Task: estimate the rev-vdW-DF2 result for CH2CH2OH* → CH2CHOH* + H* on Cu(111) (remark: this method missed its lab check).
Answer: intrinsic activation energy of the surface step, from the adsorbed reactant 0.90 eV

Task: estimate the rev-vdW-DF2 result for the reaction Ta((CH3)3CNH)(NH)* → Ta((CH3)3CN)(NH)* + H* on N-terminated ε-TaN(10-11) (remark: this method missed its lab check).
Answer: intrinsic activation energy of the surface step, from the adsorbed reactant 0.77 eV

Q: What does optB88-vdW//rev-vdW-DF2 give for the reaction cyclo[C(CH2CH3)CH(O)CHCHCHCH]* → PhEt* + O* on Ru(10-15) (PhEt: ethylbenzene) (remark: the same calculation in rev-vdW-DF2 missed its lab check)?
A: The intrinsic activation energy of the surface step, from the adsorbed reactant is 0.16 eV.

Task: estimate the optB88-vdW//rev-vdW-DF2 result for the SiH3I* → SiH3* + I* step on the Si-terminated IrSi(011) slab (axes b < a < c) (remark: the same calculation in rev-vdW-DF2 missed its lab check; the saddle has no imaginary mode on a rigid slab; it probably has a faster way to split; the saddle is mainly another motion than the bond's breaking).
Answer: intrinsic activation energy of the surface step, from the adsorbed reactant 0.05 eV and E_TS relative to the gas-phase reactant -0.54 eV

Task: estimate the RPBE//rev-vdW-DF2 result for SiH3* → SiH2* + H* on Mo(111).
Answer: intrinsic activation energy of the surface step, from the adsorbed reactant 0.27 eV

Task: estimate the r2SCAN+rVV10//rev-vdW-DF2 result for the reaction AlH2(Cp)* → AlH2* + (Cp)* on Al-terminated γ-TiAl(110) (remark: the same calculation in rev-vdW-DF2 missed its lab check; a bond is so stretched that an adsorbate may be little more than its pieces; the slab's lower magnetic state isn't used).
Answer: intrinsic activation energy of the surface step, from the adsorbed reactant 0.82 eV

Q: What does optB88-vdW//rev-vdW-DF2 give for the reaction Al(C2H5)* → Al* + C2H5* on Al-terminated Al3Ta(110) (remark: the same calculation in rev-vdW-DF2 missed its lab check)?
A: The intrinsic activation energy of the surface step, from the adsorbed reactant is 0.55 eV.

Q: What does r2SCAN+rVV10//rev-vdW-DF2 give for SiClI(a) → SiCl(a) + I(a) on the Si-terminated (112) face of the tetragonal polymorph of MoSi2 (remark: the same calculation in rev-vdW-DF2 missed its lab check)?
A: The intrinsic activation energy of the surface step, from the adsorbed reactant is 0.11 eV.

Task: estimate the optB88-vdW//rev-vdW-DF2 result for HCHO* → HCO* + H* on Rh(111) (remark: the same calculation in rev-vdW-DF2 missed its lab check).
Answer: intrinsic activation energy of the surface step, from the adsorbed reactant 0.22 eV and E_TS relative to the gas-phase reactant -0.90 eV

Q: What does optB88-vdW//rev-vdW-DF2 give for the reaction Ta(CH3)2* → Ta(CH3)* + CH3* on Si-terminated TaSi2(10-12) (remark: the same calculation in rev-vdW-DF2 missed its lab check)?
A: The intrinsic activation energy of the surface step, from the adsorbed reactant is 0.21 eV.

Q: What does optB88-vdW//rev-vdW-DF2 give for the reaction Al(hfac)I2* → Al(hfac)I* + I* on Al-terminated θ-CuAl2(001) (hfac: hexafluoroacetylacetonate) (remark: the same calculation in rev-vdW-DF2 missed its lab check; an adsorbate has partly split; an earlier saddle may be higher; the top lies below the separated reactants or products)?
A: The intrinsic activation energy of the surface step, from the adsorbed reactant is -0.02 eV.

Task: estimate the r2SCAN+rVV10//rev-vdW-DF2 result for the reaction Ti(N(CH3)2)2(HCl)(NH)* → Ti(N(CH3)2)2(NH)* + HCl* on N/Ti-terminated TiN(100) (remark: the same calculation in rev-vdW-DF2 missed its lab check; only an estimate, as no saddle converged; a reactant or product has no intact minimum; further bonds break past the saddle).
Answer: intrinsic activation energy of the surface step, from the adsorbed reactant 0.30 eV

Task: estimate the r2SCAN+rVV10//rev-vdW-DF2 result for the reaction Ir(acac)(CO)2* → Ir(acac)(CO)* + CO* on Al/Ir-terminated IrAl(110) (acac: acetylacetonate) (remark: the same calculation in rev-vdW-DF2 missed its lab check).
Answer: intrinsic activation energy of the surface step, from the adsorbed reactant 0.53 eV and E_TS relative to the gas-phase reactant -2.61 eV

Q: What does RPBE//rev-vdW-DF2 give for the reaction AlH2(N(CH3)2)* → AlH(N(CH3)2)* + H* on Al-terminated RuAl(100)?
A: The intrinsic activation energy of the surface step, from the adsorbed reactant is 0.84 eV and the E_TS relative to the gas-phase reactant is -0.97 eV.

Q: What does optB88-vdW//rev-vdW-DF2 give for CH3N(CH)CH2* → CH3N(CH)CH* + H* on Ir(111) (remark: the same calculation in rev-vdW-DF2 missed its lab check)?
A: The intrinsic activation energy of the surface step, from the adsorbed reactant is 0.57 eV.

Q: What does optB88-vdW//rev-vdW-DF2 give for Mo(HCl)(NH)Cl4* → Mo(NH)Cl4* + HCl* on the Mo/N-terminated β-Mo2N(001) surface (remark: the same calculation in rev-vdW-DF2 missed its lab check)?
A: The intrinsic activation energy of the surface step, from the adsorbed reactant is 0.52 eV.

Q: What does rev-vdW-DF2 give for CH3Br_ad → CH3_ad + Br_ad on TiSi2(021) (C49 phase, Si termination, axes b > c > a) (remark: this method missed its lab check)?
A: The intrinsic activation energy of the surface step, from the adsorbed reactant is 0.56 eV and the E_TS relative to the gas-phase reactant is 0.17 eV.

Task: estimate the rev-vdW-DF2 result for the CH2OH_ads → CH2_ads + OH_ads step on the Ru/Si-terminated surface of CsCl-type RuSi(110) (remark: this method missed its lab check).
Answer: intrinsic activation energy of the surface step, from the adsorbed reactant 0.37 eV

Task: estimate the r2SCAN+rVV10//rev-vdW-DF2 result for CH3CH(CH2)NCHCNC(CH2)CH2* decomposition to CH3CH(CH2)NCHCNCCH2* + CH2* on an Ni-terminated δ-Ni2Si(100) slab with axes labelled so that b < a < c (remark: the same calculation in rev-vdW-DF2 missed its lab check).
Answer: intrinsic activation energy of the surface step, from the adsorbed reactant 1.22 eV

Q: What does rev-vdW-DF2 give for the CHCCH* fragmentation step giving CHC* + CH* on a NiSi(111) slab with an Ni/Si mixed termination (remark: this method missed its lab check; the barrier may be too low, as DFT didn't follow the whole path)?
A: The intrinsic activation energy of the surface step, from the adsorbed reactant is 1.85 eV.

Q: What does r2SCAN+rVV10//rev-vdW-DF2 give for Al–acac bond breaking (Al(acac)Cl* → AlCl* + acac*) on the Al/Ni-terminated NiAl(110) slab (acac: acetylacetonate) (remark: the same calculation in rev-vdW-DF2 missed its lab check)?
A: The intrinsic activation energy of the surface step, from the adsorbed reactant is 1.72 eV.

Q: What does r2SCAN+rVV10//rev-vdW-DF2 give for CH3C(CH)N* → CH3CCH* + N* on the Si-terminated Mo3Si(110) surface (remark: the same calculation in rev-vdW-DF2 missed its lab check)?
A: The intrinsic activation energy of the surface step, from the adsorbed reactant is 1.51 eV.

Q: What does rev-vdW-DF2 give for SiHCl(ads) → SiCl(ads) + H(ads) on HfSi(210) (Si termination, b < c < a setting) (remark: this method missed its lab check)?
A: The intrinsic activation energy of the surface step, from the adsorbed reactant is 0.45 eV.

Task: estimate the RPBE//rev-vdW-DF2 result for the splitting of cyclo[CCH2CCHCHCHCHCH] into cyclo[CCCH2CCHCHCHCH] and atomic hydrogen on silicon-terminated PtSi(011) (all species adsorbed, axes b < a < c).
Answer: intrinsic activation energy of the surface step, from the adsorbed reactant 1.50 eV